Calculated properties

[r²SCAN+rVV10] Bi₂AsTe in R3̄m: mass per unit volume = 8.69 g/cm^3, formation energy with respect to competing phases = 95 meV atom⁻¹, cohesion energy = 2.71 eV/atom, D(E_F) = 0.54 per eV per atom
[DFT (r2SCAN)] CrB-type niobium monoboride: mass per unit volume = 7.54 g/cm^3, formation energy with respect to competing phases = -49 meV atom⁻¹, cohesion energy = 7.14 eV/atom, D(E_F) = 0.23 per eV per atom; vs lab value: density = 7.6 g/cm³ (orthorhombic, theoretical density)
[r²SCAN+rVV10] MgHgCd₂Se₄ in I4̄2m: mass per unit volume = 5.70 g/cm^3, formation energy with respect to competing phases = 18 meV atom⁻¹, cohesion energy = 2.78 eV/atom
[DFT (r2SCAN)] Ho3Cu3Sb4 in I-43d: mass per unit volume = 9.05 g/cm^3, formation energy with respect to competing phases = -5 meV atom⁻¹
[DFT (r2SCAN)] UMn₂Si₂ in I4/mmm: mass per unit volume = 8.07 g/cm^3, formation energy with respect to competing phases = -73 meV atom⁻¹, cohesion energy = 4.73 eV/atom, D(E_F) = 0.38 per eV per atom
[DFT (r2SCAN)] Rh₂HfGa in I4/mmm: mass per unit volume = 12.33 g/cm^3, formation energy with respect to competing phases = -78 meV atom⁻¹, cohesion energy = 6.00 eV/atom, D(E_F) = 0.24 per eV per atom
[DFT (r2SCAN)] Cr3Si-type Nb₃Rh: mass per unit volume = 9.29 g/cm^3, cohesion energy = 6.50 eV/atom, D(E_F) = 0.556 per eV per atom
[DFT (r2SCAN)] VFeCo4Ga2 in P4/mmm: mass per unit volume = 8.56 g/cm^3, formation energy with respect to competing phases = 5 meV atom⁻¹, cohesion energy = 4.52 eV/atom, D(E_F) = 0.38 per eV per atom
[r²SCAN+rVV10] CsEuAsS₃ in P2₁/c: mass per unit volume = 4.55 g/cm^3, formation energy with respect to competing phases = 20 meV atom⁻¹, cohesion energy = 3.96 eV/atom
[DFT (r2SCAN)] BaP₃ in C2/m: mass per unit volume = 3.82 g/cm^3, formation energy with respect to competing phases = -33 meV atom⁻¹, cohesion energy = 3.89 eV/atom
[DFT (r2SCAN)] Ag₆TlTe₂ in P4/mmm: mass per unit volume = 8.55 g/cm^3, formation energy with respect to competing phases = 35 meV atom⁻¹, cohesion energy = 2.74 eV/atom, D(E_F) = 0.17 per eV per atom
[r²SCAN+rVV10] chalcopyrite lithium gallium ditelluride: mass per unit volume = 4.67 g/cm^3, formation energy with respect to competing phases = -20 meV atom⁻¹, cohesion energy = 3.13 eV/atom